Computed values

With r2SCAN, we obtain for hexagonal Co3GaHf2 (#194) an electrons per atom (filled shells, Hf 5d) of 3.1, a band centre from the Fermi level (filled shells, Hf 5d) of -2.59 eV, an electrons per atom (filled shells, Co 3d) of 7.7, a band centre from the Fermi level (filled shells, Co 3d) of -2.60 eV, an electrons per atom (filled shells, Ga 4s) of 1.1 and a band centre from the Fermi level (filled shells, Ga 4s) of -7.60 eV. With r2SCAN, we obtain for rhombohedral lutetium (Lu) (#166) an electrons per atom (filled shells, Lu 5d) of 2.1, a band centre from the Fermi level (filled shells, Lu 5d) of -1.23 eV, an electrons per atom (filled shells, Lu 4f) of 14 and a band centre from the Fermi level (filled shells, Lu 4f) of -5.03 eV. Calculations on orthorhombic CsEuFeO3 (#63) with r2SCAN+U yield an electrons per atom (filled shells, Cs 5p) of 5.9, a band centre from the Fermi level (filled shells, Cs 5p) of -10.02 eV, an electrons per atom (filled shells, Eu 5d) of 1.1, a band centre from the Fermi level (filled shells, Eu 5d) of -4.60 eV, an electrons per atom (filled shells, Eu 4f) of 6.6 and a band centre from the Fermi level (filled shells, Eu 4f) of -0.45 eV. Calculations on tetragonal ordered BaMg1.5Zn0.5Sn2 (#115) with r2SCAN yield an electrons per atom (filled shells, Sn 5p) of 3.9 and a band centre from the Fermi level (filled shells, Sn 5p) of -2.13 eV. With r2SCAN, we obtain for monoclinic Al3Au2Ca (#12) an electrons per atom (filled shells, Au 5d) of 9.6, a band centre from the Fermi level (filled shells, Au 5d) of -5.79 eV, an electrons per atom (filled shells, Al 3p) of 2.4 and a band centre from the Fermi level (filled shells, Al 3p) of -3.52 eV. Calculations on Zr6In2ON (I4/mmm) with r2SCAN yield an electrons per atom (filled shells, O 2p) of 4.8, a band centre from the Fermi level (filled shells, O 2p) of -7.41 eV, an electrons per atom (filled shells, N 2p) of 4.0 and a band centre from the Fermi level (filled shells, N 2p) of -5.19 eV. With r2SCAN+rVV10, we obtain for Ce3Au3Bi4 (I-43d) an electrons per atom (filled shells, Bi 6s) of 1.7, a band centre from the valence band top (filled shells, Bi 6s) of -10.89 eV, an electrons per atom (filled shells, Bi 6p) of 3.6 and a band centre from the valence band top (filled shells, Bi 6p) of -2.42 eV. Calculations on tetragonal GaGe2LaPd (#119) with r2SCAN yield an electrons per atom (filled shells, Ga 4s) of 1.1, a band centre from the Fermi level (filled shells, Ga 4s) of -7.11 eV, an electrons per atom (filled shells, Ga 4p) of 2.0, a band centre from the Fermi level (filled shells, Ga 4p) of -4.73 eV, an electrons per atom (filled shells, Ge 4s) of 1.3 and a band centre from the Fermi level (filled shells, Ge 4s) of -9.42 eV.